NaCuBi2O2Se2 (P-4m2, #115)
functional: LAK
remark: doubtful
hole effective mass (harmonic mean over directions): 1.268 m_0

CdMg2SSe2 (Imm2, #44)
functional: r2SCAN
hole effective mass (harmonic mean over directions): 0.525 m_0

Ga2B2P3Sb (R3m, #160)
functional: r2SCAN
hole effective mass (harmonic mean over directions): 0.235 m_0

Ti3Si4C7 (R3m, #160), (0001) biaxial strain, ε = +0.8%
functional: r2SCAN
hole effective mass (harmonic mean over directions): 0.743 m_0
energy relative to the unstrained structure: 1.947 meV atom⁻¹
mean in-plane stress (negative in compression): 3.473 GPa

LaYCu2O4 (P-3m1, #164)
functional: LDA
remark: doubtful
hole effective mass (harmonic mean over directions): 2.303 m_0

PbB2SnO6 (R-3)
functional: LAK
hole effective mass (harmonic mean over directions): 1.936 m_0

bismuthinite (bismuth sulfide)
functional: LDA
hole effective mass (harmonic mean over directions): 1.717 m_0

YGaO3 (Imma)
functional: HSE06
remark: doubtful
hole effective mass (harmonic mean over directions): 0.987 m_0

CH8N4O4Te (P-1, #2)
functional: r²SCAN+rVV10
hole effective mass (harmonic mean over directions): 2.509 m_0

Zn2OCl2 (Fddd, #70), uniaxially strained by +0.5% along [001]
functional: PBEsol
hole effective mass (harmonic mean over directions): 1.251 m_0
energy relative to the unstrained structure: 0.128 meV atom⁻¹
tension-positive uniaxial stress: 0.479 GPa

CsAlS2 (C2/c), -0.75% uniaxial strain along [010]
functional: r2SCAN
hole effective mass (harmonic mean over directions): 1.944 m_0
energy relative to the unstrained structure: 0.135 meV atom⁻¹
tension-positive uniaxial stress: -0.146 GPa

Na3GaI4 (I4/mmm, #139)
functional: LDA
hole effective mass (harmonic mean over directions): 0.358 m_0

C4Cl3CoO4Pb (R3, #146)
functional: rVV10
remark: doubtful
hole effective mass (harmonic mean over directions): 6.691 m_0

calcite-type indium borate, uniaxially strained by -2% along [1-100]
functional: r2SCAN
hole effective mass (harmonic mean over directions): 1.450 m_0
energy relative to the unstrained structure: 3.265 meV atom⁻¹
tension-positive uniaxial stress: -4.762 GPa

Ir4Sb4TeS3 (R3, #146)
functional: r2SCAN
hole effective mass (harmonic mean over directions): 0.453 m_0
median optical transition energy: 3.781 eV

RhC6N6H3 (P-31m, #162), (0001) biaxial strain, ε = +2.4%
functional: r2SCAN
hole effective mass (harmonic mean over directions): 2.913 m_0
energy relative to the unstrained structure: 0.780 meV atom⁻¹
mean in-plane stress (negative in compression): 0.378 GPa